DFT results

compound  system  method  remark  0/-1 CTL relative to the Si0.75Ge0.25 VBM [eV]
SiO2 on Si0.75Ge0.25(110) coherently strained to Si  Si dangling bond (backed by three Si, a centre of the Pb family) with added O near the interface, 0.8 Å into the Si0.75Ge0.25 from interface 2  DFT-r2SCAN  one site in one model; one charge is only metastable; a lower structure may be missing; the passivant also bonds to other atoms; the defect moves or rebonds away from this site; a nearby site is lower; a lower state of another sort isn't counted; the same calculation in HSE06 missed its lab check  1.14